| crystal | space group | case | functional | remark | surface energy γ [J/m^2] | experiment |
|---|---|---|---|---|---|---|
| LiTiO2 | P4/mmm | (110) surface, 8.4 Å film | DFT-PBEsol | - | 1.00 | - |
| alpha-quartz GeO2 | P3221 | (0001) surface, 7.6 Å film | PET-OMat-S (machine-learned potential) | - | 0.84 | - |
| orthorhombic rhodium ditelluride (RhTe2) | Pnnm, No. 58 | (100) surface, 13.5 Å thick film | DFT-PBE | doubtful: it includes the strain energy of another functional's geometry | 0.81 | - |
| sinoite (disilicon dinitride oxide) | - | (010) surface, 11.0 Å thick film | DFT (LDA) | doubtful: it includes the strain energy of another functional's geometry | 2.35 | - |
| (010) monoclinic GePt3 surface | C2/m, No. 12 | 3.9 Å thick film | PET-MAD-S 1.6 (machine-learned potential) | - | 1.78 | - |
| (110) cubic Mo2NbTa surface | Fm-3m, No. 225 | 9.0 Å thick film | PET-OMAD-S (machine-learned potential) | - | 2.79 | - |
| (010) orthorhombic AgK2S4Ta surface | Fddd, No. 70 | 13.5 Å thick film | DFT-PBE | - | 0.17 | - |
| (001) orthorhombic perovskite sodium metatantalate surface | Pnma, No. 62 | 5.5 Å thick film | PET-OMAD-S (machine-learned potential) | - | 1.01 | - |
| orthorhombic indium monochloride (InCl) | Cmcm, No. 63 | (001) surface, 13.4 Å thick film | DFT-r2SCAN | - | 0.14 | - |
| (10-10) trigonal Al3NbTi2 surface | P-3m1, No. 164 | 15.6 Å thick film | MACE-MPA-0 (machine-learned potential) | - | 1.68 | - |
| (11-20) rhombohedral AgF4La surface | R-3m, No. 166 | 8.3 Å thick film | SevenNet-l3i5 (machine-learned potential) | - | 0.37 | - |
| (11-20) alpha-lithium metaaluminate surface | R-3m, No. 166 | 9.8 Å thick film | rSCAN | doubtful: it includes the strain energy of another functional's geometry | 2.33 | - |
| (11-20) trigonal N2NbV surface | P3m1, No. 156 | 7.7 Å thick film | DFT-PBEsol | - | 1.67 | - |
| (010) orthorhombic NbTa surface | Cmmm, No. 65 | 13.9 Å thick film | optB88-vdW | doubtful: it includes the strain energy of another functional's geometry | 2.42 | - |
| (001) α-lanthanum carbide surface | - | 6.5 Å thick film | DFT-r2SCAN | - | 0.87 | - |
| (100) rutile iridium(IV) oxide surface | - | 11.4 Å thick film | MACE-MPA-0 (machine-learned potential) | - | 1.75 | - |
| (100) orthorhombic IrPtSi2 surface | Pmn2_1, No. 31 | 5.3 Å thick film | WC | doubtful: it includes the strain energy of another functional's geometry | 2.09 | - |
| L10 NiZn | P4/mmm | (110) surface, 7.7 Å film | DFT-PBE | - | 1.64 | - |
| (100) polar orthorhombic hafnium dioxide surface | Pca2_1, No. 29 | 10.4 Å thick film | revTPSS | doubtful: it includes the strain energy of another functional's geometry | 1.59 | - |
| NiCoSi4 | R-3m | (11-20) surface, 3.8 Å film | MACE-MPA-0 (machine-learned potential) | - | 1.46 | - |
| (001) MnP-type nickel monogermanide surface | - | 8.6 Å thick film | MACE-MPA-0 (machine-learned potential) | - | 1.24 | - |
| (010) orthorhombic HfSi4Ti surface | Amm2, No. 38 | 3.6 Å thick film | DFT-PBEsol | - | 2.24 | - |
| orthorhombic hafnium(IV) silicate (HfSiO4) | Pmn2_1, No. 31 | (100) surface, 6.0 Å thick film | MACE-MPA-0+D3(BJ) (machine-learned potential) | - | 0.82 | - |
| (11-20) trigonal GaInSb2 surface | P3m1, No. 156 | 6.8 Å thick film | PET-MAD-S 1.6+D3(BJ) (machine-learned potential) | - | 0.57 | - |
| (11-20) rhombohedral AsGaInSb surface | R3m, No. 160 | 4.4 Å thick film | PET-OMat-S (machine-learned potential) | - | 0.27 | - |
| (11-20) trigonal Al2AsP surface | P3m1, No. 156 | 7.9 Å thick film | DFT-PBE | doubtful: it includes the strain energy of another functional's geometry | 0.71 | - |
| (10-11) α-zirconium surface | - | 12.1 Å thick film | PET-OMAD-S (machine-learned potential) | - | 1.59 | Zr (α (hcp), P63/mmc): mean surface energy 1.9 J/m² |
| (11-20) hexagonal HfZr surface | P-6m2, No. 187 | 7.9 Å thick film | DFT-PBE | doubtful: it includes the strain energy of another functional's geometry | 1.74 | - |
| Cu | Fm-3m | (110) surface, 8.8 Å film | PET-OMAD-S (machine-learned potential) | - | 1.97 | Cu (Fm-3m): mean surface energy 1.72 J/m² (at melting point) |
| (100) tetragonal Cd5Se2Te3 surface | I-4m2, No. 119 | 9.0 Å thick film | DFT-PBEsol | - | 0.28 | - |
| ferruccite (sodium fluoborate) | Cmcm, No. 63 | (001) surface, 13.7 Å thick film | DFT-r2SCAN | - | 0.19 | - |
| MoNiSi | F-43m | (110) surface, 7.9 Å film | DFT-PBE | - | 1.71 | - |